DFT results

formula, space group, system, theory, result, experiment
RbAu3O2, "P-3m1, No. 164", -, GGA-PBE, lowest ω_opt(Γ) (< 0 if imaginary) 19.37 cm⁻¹, -
Hf6TaC4N3, R3m, -, PET-OMat-S (machine-learned potential), heat of formation -1.3 eV per atom, -
KScZr2O6, "Pmm2, No. 25", -, GGA-PBEsol, m_e* 0.71 mₑ, -
monoclinic HfO2, P21/c, -1.5% uniaxial strain along [100], HSE06@PBE, calculated bandgap energy 5.8 eV, "unstrained HfO2 (monoclinic, P21/c): band gap 5.7 eV"